Calculated properties

Crystal  Symmetry  System  Theory  Result
AlVO2Se2  Cmmm  -  PW91  computed E_gap 0.00 eV
In3GaTe2Se2  P3m1  +0.8% biaxial strain in the (0001) plane  r2SCAN+D3(BJ)  strain energy 0.889 meV atom⁻¹; average in-plane normal stress (+ tensile, − compressive) 0.595 GPa